Calculated properties

According to r2SCAN meta-GGA, LiAsO3 (space group C2/c) has a ΔH$_f$ of -1.7 eV/atom.